DFT results

[RPBE//rev-vdW-DF2] reaction SiI* + H* → HI* + Si* on Si-terminated NiSi2(111) precovered with 15.6 Si per nm², 1.15 nm² cell (remark: an adsorbed state may be short-lived; the surface itself rearranges; no saddle, and the path may rise further): highest energy on the proposed pathway, referenced to products adsorbed on separate slabs = 0.28 eV
[RPBE//rev-vdW-DF2] N2O(a) → NO(a) + N(a) on Ir(111) precovered with 1.9 hexafluoroacetylacetonato ligands/nm², 1.61 nm² cell, hfac: hexafluoroacetylacetonate (remark: the barrier may be far too high, as the top wasn't joined to the reactant; no saddle, as the path falls straight to the products; the top lies below the separated reactants or products): highest energy on the proposed pathway, referenced to products adsorbed on separate slabs = 1.32 eV, apparent barrier along the proposed path, referenced to the gas-phase reactant = 0.77 eV